[PBEsol on r²SCAN geometries] Mg at an Ru site in a-Ru₈₀P₂₀, mean over sites (remark: not checked against measurements; a learned potential made the glass; other atoms move most in some hops; some hops end in hardly any well; only 2 sites gave a value; sites were chosen for an easy hop of the host's atom): barrier to hop into a neighbouring Ru vacancy = 0.30 eV
[r²SCAN on HSE06 geometries] BN (space group F-43m), Mg on B's site next to Si on B's site, charge +1, spin 1/2, about Cs symmetry, nucleus: Mg with 4 N at 1.82 to 1.85 Å, part of the defect, 1.84 Å from the atom with the most spin (remark: the isotropic part lacks core polarization): isotropic ²⁵Mg hyperfine coupling a = 3.73 MHz, axial ²⁵Mg hyperfine coupling b (A∥ = a + 2b) = -3.20 MHz